Simulation summary

Within transition-state theory on ωB97M-V//r2SCAN+rVV10, the reaction O-H* + CoCp(CO)2 → O-Co(CO)2* + CpH (CoCp(CO)2 = dicarbonyl(cyclopentadienyl)cobalt) on methylated amorphous SiO2 (a model of SiOCH), with 2.8 Si-CH3 and 1.4 OH per nm² (1.45 nm² cell, gas at 10 Pa) (remark: not checked against measurements; a structure isn't fully relaxed; one patch of a glass that a learned potential made; the slab may have a lower form) is found to have an Arrhenius activation energy for desorption of the gaseous product at 250 °C of 0.70 eV and a log10 of the desorption rate constant of the gaseous product in s⁻¹ at 250 °C of 10.5.
Within transition-state theory on r2SCAN+rVV10, the reaction N-H* + SiMe3(NMe2) → N-SiMe3* + HNMe2 (SiMe3(NMe2) = (dimethylamino)trimethylsilane) on amorphous Si3N4 with 4.3 NH2 and 4.3 NH per nm² (1.16 nm² cell, gas at 10 Pa) (remark: not checked against measurements; its edge-sharing tetrahedra may be unusually reactive; one patch of a glass that a learned potential made; the slab has a lower form) is found to have an Arrhenius activation energy for desorption of the gaseous product at 250 °C of 0.39 eV, a log10 A (s⁻¹) for desorption of the gaseous product at 250 °C of 16.0 and a log10 of the desorption rate constant of the gaseous product in s⁻¹ at 250 °C of 12.3.
Within transition-state theory on rev-vdW-DF2//r2SCAN+rVV10, the reaction CH3S* + H* → MeSH at a full inhibitor layer of methanethiol (bound by MeSH + OH* → CH3S* + H2O; 3.3 per nm²) on amorphous HfO2 with 6.7 OH per nm² (1.19 nm² cell) (remark: r2SCAN+rVV10 missed its lab check on layers' densities and losses; one patch of a glass that a learned potential made; with estimated vibrations) is found to have an Arrhenius activation energy for desorption of the gaseous product at 250 °C of 1.17 eV and a log10 of the desorption rate constant of the gaseous product in s⁻¹ at 250 °C of 5.7.
Within transition-state theory on rev-vdW-DF2//r2SCAN+rVV10, the reaction O-H* + Ru(EtCp)2 → O-Ru(EtCp)* + EtCpH (Ru(EtCp)2 = bis(ethylcyclopentadienyl)ruthenium) on amorphous TiO₂ surface bearing 4.1 OH groups per nm² (A = 1.46 nm², P = 10 Pa) (remark: not checked against measurements; one patch of a glass that a learned potential made) is found to have an Arrhenius activation energy for desorption of the gaseous product at 250 °C of 1.23 eV and a log10 of the desorption rate constant of the gaseous product in s⁻¹ at 250 °C of 6.4.